Computed values

Compound  Symmetry  Case  Functional  Result
scandium monogermanide  Cmcm  +0.8% biaxial strain in the (001) plane  HSE06 hybrid DFT  theoretical bandgap 0.00 eV
Hf2In6LaZn3  C2/m  -  r²SCAN+D3(BJ)-ATM+SOC  average DOS within approximately ±0.4 eV of the Fermi level 0.323 states/eV per atom
Ni2W  Immm  -  vdW-DF-C09  formation energy from the elements -0.10 eV atom⁻¹
Hf2Se4SnTe2  C2/m  -  optPBE-vdW  average DOS within approximately ±0.4 eV of the Fermi level 0.295 states/eV per atom